Simulation summary

At the PBEsol level, Ca2FeSbO6 (space group P21/c) shows a frontier d-band width W of 2.11 eV, a t_max (frontier d bands) of 0.164 eV and a spread in frontier d-orbital energies εd of 1.24 eV.
According to PBEsol, Ca2FeO4 (space group P21/c, no. 14) has a frontier d-band width W of 4.73 eV, a t_max (frontier d bands) of 0.642 eV and a spread in frontier d-orbital energies εd of 2.45 eV.
At the r²SCAN level, VCl4 (space group P2/m) (bands: r2scan) shows a frontier d-band width W of 1.35 eV, a t_max (frontier d bands) of 0.128 eV and a spread in frontier d-orbital energies εd of 0.57 eV.
According to PBEsol, LaPdO3 (space group R-3, no. 148) has a frontier d-band width W of 1.23 eV, a t_max (frontier d bands) of 0.243 eV and a spread in frontier d-orbital energies εd of 0.00 eV.
According to r²SCAN, Tl3V2Br9 (space group P-3m1) (bands: r2scan) has a frontier d-band width W of 0.59 eV, a t_max (frontier d bands) of 0.078 eV, a dimensionality of the network of ions linked by large transfer integrals of 3 and a spread in frontier d-orbital energies εd of 0.04 eV.
According to PBEsol, MgNiO2 (space group P4/mmm, no. 123) has a frontier d-band width W of 3.88 eV, a t_max (frontier d bands) of 0.395 eV and a spread in frontier d-orbital energies εd of 1.12 eV.